Computed values

Q: What does rev-vdW-DF2 give for PdSnSe4 (space group P21/c) (remark: doubtful: it relaxed to a cell whose proportions differ from the given one's by over 8%)?
A: The lowest Γ-point phonon frequency excluding acoustic modes (imaginary reported as negative) is 27.59 cm-1.

Task: estimate the GGA-PBEsol result for In2AlP2As (space group No. 139).
Answer: lowest Γ-point phonon frequency excluding acoustic modes (imaginary reported as negative) 38.88 cm-1

Task: estimate the r²SCAN result for RbCN (space group No. 59).
Answer: lowest Γ-point phonon frequency excluding acoustic modes (imaginary reported as negative) 37.93 cm-1, ⟨ε_∞⟩ 2.017 and n_avg (long-wavelength limit, mean over directions) 1.420

Q: What does GGA-PBEsol give for In6N2P3As (space group P3m1)?
A: The lowest Γ-point phonon frequency excluding acoustic modes (imaginary reported as negative) is 28.60 cm-1.

Q: What does PET-OMat-S (machine-learned potential) give for PdPt6 (space group No. 166)?
A: The lowest Γ-point phonon frequency excluding acoustic modes (imaginary reported as negative) is 61.23 cm-1.

Task: estimate the rVV10 result for C4H11NO2Te (space group No. 31).
Answer: lowest Γ-point phonon frequency excluding acoustic modes (imaginary reported as negative) 22.88 cm-1

Q: What does MACE-MPA-0 (machine-learned potential) give for AuCo2Sn2 (space group Pmma)?
A: The lowest Γ-point phonon frequency excluding acoustic modes (imaginary reported as negative) is 46.09 cm-1.

Q: What does PET-OMat-S (machine-learned potential) give for AgCuAl4 (space group No. 12)?
A: The lowest Γ-point phonon frequency excluding acoustic modes (imaginary reported as negative) is 68.64 cm-1.

Q: What does EAM (force field) give for Co4AgNiAl2 (space group Cmmm)?
A: The lowest Γ-point phonon frequency excluding acoustic modes (imaginary reported as negative) is 74.27 cm-1.

Q: What does PET-OMat-S (machine-learned potential) give for SrAu2 (space group P6/mmm)?
A: The lowest Γ-point phonon frequency excluding acoustic modes (imaginary reported as negative) is 45.62 cm-1.

Task: estimate the PET-MAD-S 1.6 (machine-learned potential) result for Ta3Hg (space group No. 223).
Answer: lowest Γ-point phonon frequency excluding acoustic modes (imaginary reported as negative) 57.55 cm-1

Q: What does GGA-PBEsol give for VPtGe (space group No. 11)?
A: The lowest Γ-point phonon frequency excluding acoustic modes (imaginary reported as negative) is 99.61 cm-1.

Q: What does PET-MAD-S 1.6 (machine-learned potential) give for AlB2N2P (space group No. 156)?
A: The lowest Γ-point phonon frequency excluding acoustic modes (imaginary reported as negative) is 219.2 cm-1.

Task: estimate the PET-OMat-S (machine-learned potential) result for FePd6Co (space group No. 123).
Answer: lowest Γ-point phonon frequency excluding acoustic modes (imaginary reported as negative) 93.67 cm-1

Q: What does Stillinger-Weber (force field) give for Hg3S2Te (space group No. 186)?
A: The lowest Γ-point phonon frequency excluding acoustic modes (imaginary reported as negative) is 21.51 cm-1.

Q: What does r²SCAN give for GeSi5 (space group No. 164) (+1% uniaxial strain along [0001])?
A: The lowest Γ-point phonon frequency excluding acoustic modes (imaginary reported as negative) is 61.19 cm-1.